Within PBE, cubic FeHfTe (No. 216) is found to have a V/N of 18.6 Å³/atom.
Within r²SCAN, trigonal SrMg<sub>2</sub>As<sub>2</sub> (No. 164) (without spin polarization) is found to have a V/N of 25.0 Å³/atom.
Within vdW-DF-cx, orthorhombic Sm(OH)F<sub>2</sub>·H<sub>2</sub>O (No. 38) is found to have a V/N of 9.9 Å³/atom.
Within r²SCAN, cubic Y<sub>3</sub>InB (No. 221) is found to have a V/N of 25.7 Å³/atom.